Simulation summary

aluminum arsenide (AlAs) (No. 216), Al-site Fe at the 90° As-core Shockley partial, Burgers vector 1/6⟨112⟩, line along ⟨110⟩, glide plane (111), core structure: glide set, with the double-period reconstruction, one defect per 16.1 Å of line
functional: HSE06 on r²SCAN geometries
remark: the same calculation in r2SCAN missed its lab check in Si; includes the potential of a charged line, which depends on the cell
dislocation binding energy of the defect with charge -1, positive if attractive: 0.84 eV

gaseous Sn(vinyl)4, name: tetravinyltin
functional: binary-encounter-Bethe (BEB) theory on G0W0 levels//ωB97X-D3(BJ)
remark: not checked against measurements
total cross section for ionization by electron impact at 10 eV: 0.0711 Å²
total cross section for ionization by electron impact at 12 eV: 1.71 Å²
total cross section for ionization by electron impact at 15 eV: 4.78 Å²
total cross section for ionization by electron impact at 20 eV: 10.5 Å²
total cross section for ionization by electron impact at 30 eV: 18.7 Å²
total cross section for ionization by electron impact at 50 eV: 24.6 Å²

IrAl (No. 221), V_Al-O_i complex
functional: LAK + defect scattering theory
remark: not checked against measurements; only metastable, as the same atoms are lower as a pair
dilute-limit defect resistivity per at.%: 46.3 μΩ cm per at.%

amorphous In-Ga-Zn oxide (In:Ga:Zn = 2:2:1), O atom (neighbours Zn at 2.06 Å (which has 4 O), In at 2.13 Å (5 O), In at 2.13 Å (5 O), In at 2.19 Å (6 O)), defect-free, quenched sample 5, 1 eV broadening, energy scale calibrated to ZnO's measured peak
functional: LAK with a full core hole on r²SCAN geometries
remark: such values missed their lab check; a learned potential made the glass
rising-edge energy at 0.25 Mb in the O K-edge absorption spectrum: 531.72 eV
O K-edge absorption centroid position in the 528–548 eV window: 538.20 eV
O K-edge XANES peak energy (peak 1 of 2): 533.2 eV
O K-edge NEXAFS peak energy (2nd peak out of 2): 536.3 eV

the reaction C2H2* → 2 CH* on Si-terminated ZrSi2(021) (axes c < a < b)
functional: harmonic transition-state theory on RPBE//rev-vdW-DF2
log10 of the rate constant of the forward reaction in s⁻¹ at 200 °C: 0.1
log10 of the rate constant of the forward reaction in s⁻¹ at 300 °C: 2.4
log10 of the rate constant of the forward reaction in s⁻¹ at 400 °C: 4.1
log10 of the backward rate constant in site⁻¹ s⁻¹ at 300 °C and unit coverages: -3.2
log10 γ at 300 °C, γ = reaction probability per gas-surface collision: 0.0

dimerized (100) surface of Si0.5Ge0.5 with (2×1) periodicity and one hydrogen atom adsorbed on each dimer atom, C atom (in C9H21O3Ti; bonded to 3 H and C; one of 6 alike) of the adsorbed product of the step Si-H* + Ti(OiPr)4 → Si-Ti(OiPr)3* + iPrOH, adsorbate coverage of 0.82 per nm²
functional: PBEsol ΔSCF on r²SCAN+rVV10 geometries
remark: its lab check passed, but had no case like this; one random arrangement of the alloy; the product may have lower forms
C 1s binding energy (referenced to the vacuum level of the adsorbate-free surface, calibrated to one measured line): 289.85 eV

HfO2 (Pca21), C on O's site next to La on Hf's site, in its lowest form at each charge
functional: DD-r²SCAN
remark: not checked against measurements
minimum eigenvalue of the elastic dipole tensor P(q = +1), electron chemical potential at the VBM (positive for a defect that expands the host): 12.1 eV
intermediate principal value of the elastic dipole tensor (positive = expansive) for charge state +1, Fermi level at the VBM: 19.9 eV
highest principal component of the elastic dipole tensor, P_max (charge state +1, Fermi level at the valence band maximum, positive for expansion of the host): 39.1 eV

hafnium diboride (HfB2) (No. 191), AlB2-type phase, stretched in the [2-1-10] direction under uniaxial stress conditions
functional: DFT-r2SCAN
remark: past the first instability in r2SCAN
strain energy at 27.5% tensile strain: 741.8 meV atom⁻¹
strain energy at 30% tensile strain: 832.1 meV atom⁻¹
strain energy at 32.5% tensile strain: 920.3 meV atom⁻¹

wurtzite aluminum nitride (No. 186), O_N center, total magnetization (μB): 1 for q = 0, 0 for q = -1
functional: DFT-HSE06
remark: one charge is never the lowest (negative U); such energies were too low in their lab check
vertical excitation energy from the defect level to the CBM, initial charge state -1: 2.15 eV
vertical emission energy for recombination of a valence band hole with the defect in charge state -1: 3.45 eV

zinc-blende gallium arsenide, Te_As-Ga_As complex, charge 0, spin 1/2, about Cs symmetry, nucleus: As with 4 Ga at 2.43 to 2.49 Å, 3.96 Å from the atom with the most spin, mean of 2 alike
functional: DFT-HSE06
arsenic-75 quadrupolar coupling constant CQ: -22.5 MHz
quadrupole asymmetry parameter: 0.70
atomic spin population (Voronoi partitioning): 0.025 electrons
integrated s spin density inside the atomic PAW sphere: 0.002 electrons
Np↑ − Np↓ in the atom's PAW sphere: 0.015 electrons

clean (10-10) surface of InN, neutral Sn atom on In's site, in-plane supercell area 1.61 nm²
functional: HSE06-D3(BJ)//r²SCAN+rVV10
remark: r2SCAN+rVV10 missed its lab check; its electronic state is in doubt
total-energy difference E_surface layer − E_6th layer: 0.04 eV
E_seg(6→2), negative = favourable: -0.46 eV
energy change on moving the atom from the sixth layer to the third layer: 0.12 eV
E(layer 4) − E(layer 6): -0.12 eV

chlorinated α-Al2O3(0001) with terminal Cl at 5.1 nm⁻² and bridging OH at 5.1 nm⁻², reaction O-H* + Ti(OiPr)4 → O-Ti(OiPr)3* + iPrOH (first ligand exchange), in-plane supercell area 1.37 nm²
functional: r²SCAN+rVV10
remark: the saddle covers only a later part of the step
ΔE_ZPE of the barrier from an intermediate: -0.06 eV
ZPE(TS) − ZPE(separated reactants): -0.05 eV